Simulation summary

amorphous InGaZnO₄ cooled from the melt at 3 K/ps, Ga atom (bonded to 4 O; 3.26 Å from the defect) at interstitial H (charge +1; as a hydroxyl; nearest metals In at 2.3 Å, Zn at 2.4 Å, Zn at 2.4 Å, Ga at 2.7 Å and In at 2.8 Å)
functional: LAK on r²SCAN geometries
remark: such values missed their lab check; a learned potential made the glass; includes a lasting rearrangement of the glass
quadrupole coupling C_Q of ⁷¹Ga: 20.5 MHz